Formula, Symmetry, Case, Functional, Remark, Quadrupole coupling constant CQ(²⁷Al) [MHz], Spin density integrated over the atom's Voronoi cell [electrons]
alpha-Al2O3, R-3c, "Ca on Al's site next to Si on Al's site, charge -1, spin 1/2, about C1 symmetry, nucleus: Al with 6 O at 1.83 to 2.02 Å, 3.43 Å from the atom with the most spin", PBEsol on HSE06 geometries, this charge is never the stable one, 2.77, 0.009
wurtzite AlN, -, "Ti(Al)–C(N) center, charge -1, spin 1/2, about Cs symmetry, nucleus: Al with 3 N at 1.91 to 1.92 Å and 1 C at 1.92 Å, 3.0 Å from the atom with the most spin", DD-PBE0 on HSE06 geometries, -, -5.39, -0.001